Simulation summary

Compound  Symmetry  System  Method  Remark  Result
4H-SiC  -  Mg–As complex (Mg_Si–As_Si), 4H polytype, charge -1, C1 symmetry, local vibrational mode: the highest of 5, mostly of atoms other than the defect's Mg  DFT-r2SCAN  the structure may be metastable in r2SCAN; may lie within the host's longitudinal optical band  fraction of the mode's kinetic energy on a C atom 2.06 Å from the defect's Mg atom 0.30; fraction of the mode's kinetic energy on a C atom 2.07 Å from the defect's Mg atom 0.29
Ge  -  S–P complex (S_Ge–P_Ge), at the measured lattice, charge +1, C3v symmetry, local vibrational mode: the highest of 2, 2-fold degenerate  DFT-r2SCAN  -  proportion of the vibrational mode's kinetic energy localised on the phosphorus of the defect 0.74; fraction of the mode's kinetic energy on a Ge atom 2.35 Å from the defect's P atom (largest fraction among 3 such atoms) 0.08; fraction of the mode's kinetic energy on a Ge atom 2.35 Å from the defect's P atom (2nd largest fraction among 3 such atoms) 0.08; mode KE fraction on one Ge at 2.35 Å from defect P (3rd highest of 3 values) 0.08
quartz-type GeO2  -  Si–F complex (Si_Ge–F_O), charge +1, C1 symmetry, local vibrational mode: the 2nd highest of 9  DFT-r2SCAN  may lie within the host's longitudinal optical band  kinetic energy distribution (KED) fraction for the more strongly contributing of 2 O atoms located 1.62 Å from the defect Si 0.36; proportion of the vibrational mode's kinetic energy carried by an O neighbour 1.62 Å away from the Si of the defect (lesser share of 2 such neighbours) 0.26; proportion of the vibrational mode's kinetic energy localised on the silicon of the defect 0.23; angle of the mode eigenvector to the crystallographic c axis at the defect's silicon atom 80 degrees
CuAu-I ordered In0.5Ga0.5As  P-4m2  C–C complex (C_As–C_As), In and Ga in alternate (001) planes (the real alloy is mostly random), charge +2, C1 symmetry, local vibrational mode: the 3rd highest of 4 found about its light atoms  DFT-r2SCAN  -  KE(C)/KE(mode) for one of the defect's two C atoms 0.41; fraction of the mode's kinetic energy on the other of the two defect C atoms 0.30; fraction of the mode's kinetic energy on a Ga atom 2.08 Å from the defect's C atom 0.13; fraction of the mode's kinetic energy on a Ga atom 2.01 Å from the defect's C atom 0.09; angle of the mode eigenvector to the crystallographic c axis at one of the defect's two carbon atoms 10 degrees